First-principles data

Calculations on ilmenite-type MnZnO3 with optPBE-vdW yield a max. atomic spin moment ms of 2.753 μ_B.
Calculations on tetragonal InNdOSe2 (space group P4/nmm, #129) with r2SCAN yield a max. atomic spin moment ms of 2.897 μ_B.
Calculations on rhombohedral BiOsBa2O6 (space group R-3, #148) ([1-100] axis strained by +1.5%, remaining dimensions unchanged) with rev-vdW-DF2 (remark: not the ground state) yield a max. atomic spin moment ms of 1.991 μ_B.
With HSE06, we obtain for orthorhombic CrWO4 (space group Immm, #71) a max. atomic spin moment ms of 2.570 μ_B.
Calculations on 2H-VTe2 (space group P63/mmc) with r2SCAN+rVV10 yield a max. atomic spin moment ms of 1.235 μ_B.
With r2SCAN, we obtain for rhombohedral V3TiO6 (space group R3, #146) a max. atomic spin moment ms of 1.887 μ_B.
With PBEsol+U, we obtain for trigonal NiSr2BaSi2O8 (space group P-3m1, #164) a max. atomic spin moment ms of 1.833 μ_B.
Calculations on rhombohedral SbCrO3 (space group R3c, #161) with HISS (remark: doubtful) yield a max. atomic spin moment ms of 2.573 μ_B.
With r2SCAN, we obtain for rhombohedral AuFeF6 (space group R-3, #148) ((10-10) plane strained biaxially by +1.6%, remaining dimensions unchanged) a max. atomic spin moment ms of 3.983 μ_B, an E(ε) − E(0) of 1.621 meV/atom and a direction-averaged in-plane stress σip (positive for tension) of 1.160 GPa.
Calculations on orthorhombic OsNO2F6 (space group Cmmm, #65) (at 6 GPa) with rVV10 (remark: doubtful: differences from other cells or methods may come from unequal k-meshes, smearings or other settings) yield a max. atomic spin moment ms of 1.601 μ_B.
With SCAN, we obtain for orthorhombic SnCu2SiO6 (space group Pmm2, #25) (remark: not the ground state) a max. atomic spin moment ms of 0.706 μ_B.
Calculations on tetragonal sodium cobalt oxide (space group P4/nmm, #129) with rev-vdW-DF2+U (remark: not the ground state) yield a max. atomic spin moment ms of 3.047 μ_B.